Simulation summary

- ordered Mg₀.₂₅Zn₀.₇₅S₀.₂₅Se₀.₇₅ (space group P3m1): PBEsol static dielectric constant ε0 9.2